DFT results

An inhibitor layer of N,N-dimethylaniline (bound by PhNMe2 → C8H10N* + ½ H2) on clean W(110) (1.48 nm² slab cell, inhibitor loading 0.7 molecules/nm²) was studied in r2SCAN+rVV10, where its average length of the C–W bonds anchoring the molecules to the surface equals 2.43 Å, its average length of the N–W bonds anchoring the molecules to the surface equals 2.17 Å, its average Bader partial charge of the largest surface-bound fragment of a molecule equals -1.54 e and its dipole moment change per cell with respect to the uninhibited surface (positive end outward = positive) equals 0.92 e Å.